First-principles data

compound; system; method; remark; equilibrium defect charge for any Fermi-level position within the band gap of monolayer WS2 [e]
O vacancy plus F close to the interface between amorphous HfO2 and a WS2 monolayer; 1.1 Å into the amorphous HfO2 from interface 1; HISS; "one site in one model; shallow levels aren't counted"; 1